Computed values

r²SCAN predicts that a (010)-oriented surface of orthorhombic KNaGeO3 in Pna21 (outermost layer K, subsurface O) has a tensile surface stress averaged over directions of 0.2 N/m.
r²SCAN with HSE06 band edges gives the Li_Cd defect in wurtz-stannite Li2CdSiS4 a unpaired electrons (charge +1) of 0.00, a unpaired electrons (charge 0) of 1 and a unpaired electrons (charge -1) of 0.00.